Simulation summary

[HSE06 hybrid DFT] FNbO₄Zr (space group Pmma, orthorhombic): calculated band-gap energy = 3.17 eV
[HSE06 hybrid DFT] strontium bismuth oxide SrBi₂O₆ (space group P-31m, trigonal): calculated band-gap energy = 2.77 eV; vs measured: band gap = 1.93 eV (PbSb2O6 type)
[HSE06 hybrid DFT] Cd₂O₇Rb₂Si₂ (space group P-31m, trigonal): calculated band-gap energy = 4.34 eV
[HSE06+D3] Br₂GeHo₂ (space group R-3m, rhombohedral) (remark: 4f levels left out): calculated band-gap energy = 0.43 eV
[HSE06 hybrid DFT] cesium lithium gallium oxide Cs₂Li₃GaO₄ (space group Ibam, orthorhombic): calculated band-gap energy = 5.50 eV
[G0W0 with spin-orbit coupling] Pb4Zr3TiO12 (space group Pm): calculated band-gap energy = 3.96 eV
[HSE06 hybrid DFT] K3TaO4 (space group Fmm2): calculated band-gap energy = 5.36 eV
[G0W0 with spin-orbit coupling] lanthanum aluminum oxide La₃AlO₆ (space group R-3, rhombohedral): calculated band-gap energy = 6.12 eV
[r2SCAN meta-GGA] sodium cadmium chloride Na₆CdCl₈ (space group Fm-3m, cubic): calculated band-gap energy = 4.87 eV
[HSE06 hybrid DFT] SmB3O6 (space group C2/c) (remark: 4f levels left out): calculated band-gap energy = 7.40 eV
[QSGW] In₅Sb₃SnTe (space group P1, triclinic): calculated band-gap energy = 0.29 eV
[DD-r²SCANH with spin-orbit coupling] copper cadmium gallium telluride CuCd₂GaTe₄ (space group I-4, tetragonal): calculated band-gap energy = 1.13 eV